Calculated properties

r2SCAN run on orthorhombic CuAgIn₂ (Imm2) finished: ρλ product along the least favorable axis = 12.2 ×10⁻¹⁶ Ω m²
r2SCAN run on La5RuIn (P4/mmm) finished: Fermi-level density of states = 1.00 per eV per atom